Zr2CS2 (P-3m1, #164), (0001) slab / r2SCAN / work function: 6.4 eV
Ga2Os5Ta2 (Cmcm, #63) / r2SCAN / shear modulus: 126 GPa / Young's modulus: 332 GPa